compound & symmetry & system & functional & result \\
\hline
Re6MnB3 & P63mc & - & r2SCAN & net magnetic moment μ 0.00 μB per atom \\
Ag2CuAsO4 & P1 & - & HSE06 & calculated smallest direct band-gap energy E_g,dir 1.67 eV \\
Cd3Be2O5 & P-421m & - & r2SCAN & net magnetic moment μ 0.00 μB per atom \\
Be2ZnP2 & P-4m2 & - & r2SCAN & mean atomic volume 14.9 A^3/atom \\
InRhTiO5 & P21/c & - & r2SCAN & crystal density 6.47 g/cm3; decomposition energy ΔE_d (compound minus competing phases) 13 meV per atom; cohesion energy 5.43 eV per atom \\
MnAuGa & P63/mmc & - & r2SCAN & bulk modulus K 105 GPa \\
ScVWO7 & P1 & - & r²SCAN+rVV10 & mean atomic volume 12.7 A^3/atom \\
PdC & P21/m & - & r²SCAN+rVV10 & enthalpy of formation 0.09 eV per atom \\
MgTaSbO6 & P42nm & - & r²SCAN+rVV10 & mean atomic volume 11.3 A^3/atom \\
Co4Sn5 & P-4c2 & - & r2SCAN & crystal density 8.56 g/cm3; decomposition energy ΔE_d (compound minus competing phases) 179 meV per atom; cohesion energy 3.73 eV per atom; electronic density of states at the Fermi level N(E_F) 0.13 per eV per atom \\
MgZnMo2N4 & P-3m1 & - & HSE06 & calculated band gap 1.20 eV \\
MoB2O6 & P1 & compare: mixture & PBEsol & V_PBEsol 12.69 A^3/atom; E_form at the PBEsol level -2.185 eV per atom \\